Q: What does PET-OMat-S (machine-learned potential) give for Fe2NiAs (space group I-4, tetragonal)?
A: The mean atomic volume is 12.3 Å3/atom.

Task: estimate the DFT-r2SCAN result for a neutral Sn vacancy in Ca2SnGeSe4 (space group P2/m) (32-atom cell, from the pure elements).
Answer: E_f 1.11 eV